Crystal; Symmetry; Functional; Result
strontium metaniobate (SrNb2O6); C2/m, monoclinic; r2SCAN shifted to the HSE06 gap; "long-wavelength refractive index 1.98; electronic dielectric constant 3.90; n at 589 nm 2.02; zero-frequency electronic birefringence Δn(0) 0.131; double refraction for 589 nm light 0.138; reciprocal dispersive power 33"
LaMgPd4Al2; R-3m, rhombohedral; r²SCAN; "plasma frequency ω_p 4.88 eV; root mean square (RMS) electron velocity on the Fermi surface 5.96 ×10⁵ m/s; resistivity–mean free path product (ρλ) 13.4 ×10⁻¹⁶ Ω m²; smallest principal plasma frequency 3.87 eV; highest plasma frequency ω_p in any direction 5.32 eV; best-axis ρλ 11.4 ×10⁻¹⁶ Ω m²"